Computed values

* gas-phase dissociative ionization e⁻ + BiMe3 → BiMe2⁺ + CH3 + 2 e⁻: r²SCAN-D4//ωB97X-D3(BJ) (remark: not checked against measurements) Eth (thermochemical, 0 K) 9.23 eV
* free pair of neutral bromine and silver atoms, lowest electronic state found: scalar-relativistic r²SCAN highest occupied orbital eigenvalue εH at 0.3 Å -1.72 eV, highest occupied orbital eigenvalue εH at 0.35 Å -2.33 eV, highest occupied orbital eigenvalue εH at 0.4 Å -1.97 eV, highest occupied orbital eigenvalue εH at 0.45 Å -2.82 eV, highest occupied orbital eigenvalue εH at 0.5 Å -2.86 eV, highest occupied orbital eigenvalue εH at 0.6 Å -3.03 eV
* Si2N2O (amorphous), reaction Si-O + H2 → Si-H + H-O of one molecule with one Si-O bond, at one 1.64 Å bond picked for a low transition state, with the attacked Si bonded to 1 O and 3 N, and the leaving O to 2 Si at an angle of 115° to the bond: transition-state theory on r²SCAN+rVV10 (remark: not checked against measurements; a learned potential made the glass; may be several orders of magnitude too high; the attacked bond doesn't fully break; no tunnelling or back reaction) lg k at 25 °C (rate constant k in s⁻¹, reactant molecule already beside the bond) -15.8, common logarithm of the rate per bond in s⁻¹ at sorption equilibrium with 1 bar of gas at 25 °C -22.7
* the gas-phase abstraction SiH2I2 + CH3 → SiH2I + CH3I: ωB97X-D3(BJ) molar reaction entropy ΔrS at T = 298 K and p = 1 bar 15.0 J/(mol K), zero-point energy correction to the reaction enthalpy 10.9 kJ/mol
* amorphous In-Ga-O with In:Ga = 3:1, In atom (bonded to 5 O; 3.46 Å from the defect) at interstitial H (charge +1; as a hydroxyl; nearest metals Ga at 2.5 Å, In at 2.7 Å, Ga at 2.9 Å, Ga at 3.2 Å and In at 3.2 Å): DFT (r2SCAN) (remark: not checked against measurements; a learned potential made the glass; without the cell's charged background, about 0.2 eV higher per unit of positive charge; with the core hole its sign may differ) In 1s binding energy shift in the initial-state approximation, relative to the In mean in the pristine film 0.04 eV, defect-induced initial-state shift in the In 1s binding energy of the same atom 0.07 eV
* hydroxylated α-Al2O3(0001) slab bearing 15.3 bridging OH per square nanometer of surface, band of the O-H stretch of OH bonded to two Al (the lower in wavenumber of 2 such; 4 modes per cell) at the reacting site before the step O-H* + HfI4 → O-HfI3* + HI, 1.4 nm² cell: r²SCAN+rVV10 mean bond distance of the stretching bonds 0.961 Å, Cartesian IFC between the bonded atoms in the bond direction 49.2 eV/Å²
* gas-phase dissociation AlH3(SMe2) → AlH2(SMe2) + H: CCSD(T)//ωB97X-D3(BJ) (remark: not checked against measurements) bond strength (BDE, 0 K) 3.66 eV
* amorphous In-Ga-Zn oxide (In:Ga:Zn = 4:2:3), In atom (with a share of the trapped electrons; neighbours O at 2.13, 2.23, 2.25 and 2.27 Å; nearest metal Zn at 2.78 Å; 1.54 Å from the defect) at an O vacancy holding one H (charge -1; as H on metal; the missing O was bonded to 2 In and 2 Ga; nearest metals In at 1.5 Å, Zn at 1.7 Å, In at 2.3 Å, Ga at 2.8 Å and Ga at 3.7 Å): HSE06 ΔSCF on r²SCAN geometries (remark: not checked against measurements; a learned potential made the glass; metals trap two of the electrons, and in HSE06 such forms are almost never as stable as charge +1; without the cell's charged background, about 0.2 eV higher per unit of positive charge) XPS chemical shift ΔEb of the In 3d level relative to its mean in the defect-free film 0.07 eV
* amorphous phase of In-Ga-Zn-O with 2:1:1 cation stoichiometry, Zn atom (bonded to 4 O; to 5 O without the defect; 2.10 Å from the defect) at an O vacancy (charge +2; the missing O was bonded to 1 In, 1 Ga and 1 Zn; nearest metals Ga at 2.1 Å, Zn at 2.1 Å, In at 2.3 Å, In at 3.7 Å and In at 3.8 Å): DFT (r2SCAN) (remark: not checked against measurements; a learned potential made the glass; without the cell's charged background, about 0.2 eV higher per unit of positive charge; with the core hole its sign may differ) Zn 1s binding energy shift in the initial-state approximation, relative to the Zn mean in the pristine film 0.73 eV, defect-induced initial-state shift in the Zn 1s binding energy of the same atom 1.01 eV
* RuCl2(CO)3* + H* → RuCl(CO)3* + HCl* on Ru(0001): harmonic transition-state theory on r²SCAN+rVV10//rev-vdW-DF2 (remark: the same calculation in rev-vdW-DF2 missed its lab check on barriers; only an estimate, as no saddle converged) common logarithm of the rate constant of the forward reaction in s⁻¹ per site, at 200 °C and unit coverages -7.4, common logarithm of the rate constant of the forward reaction in s⁻¹ per site, at 300 °C and unit coverages -3.8, common logarithm of the rate constant of the forward reaction in s⁻¹ per site, at 400 °C and unit coverages -1.3, log10 of the site-normalized backward rate constant in s⁻¹ at unit coverages, 300 °C 6.3
* parallel bilayer of SnS2 on H-MoTe2 sliding from AbA BcA to AbA CaB stacking, sites lettered from the bottom, anions in capitals, strained to a common lattice: DFT (LDA) (remark: not checked against measurements; rough, as the gap is nearly or fully closed) change in the electrostatic potential jump, upper minus lower vacuum 173.7 mV, 2D switchable OOP polarization (half the absolute change in dipole moment per area) 0.769 pC/m, sliding barrier (out of AbA BcA stacking) 49.97 meV per unit cell, sliding barrier per area (out of AbA BcA stacking) 4.619 meV/Å², energy barrier along the sliding pathway from the AbA CaB-stacked structure 3.93 meV per unit cell, peak interlayer shear stress (out of AbA BcA stacking) 843 MPa
* the gas-phase dissociative ionization e⁻ + CrO2Me2 → CrO2Me⁺ (rearranged) + CH3 + 2 e⁻: ωB97M-V//ωB97X-D3(BJ) (remark: not checked against measurements; unsure, as CCSD(T) disagrees; the double hybrid and the other functionals disagree) Eth (thermochemical, 0 K) 9.84 eV